DFT results

WNi3Rh [P21/m] was studied in r2SCAN meta-GGA, where its density of states at the Fermi level with spin-orbit coupling equals 0.80 per eV per atom and its spin-orbit-corrected cohesive energy E_coh equals 5.38 eV/atom.

Mo2AlSi [P4mm] was studied in r2SCAN meta-GGA, where its cell volume per atom equals 14.5 Å3/atom.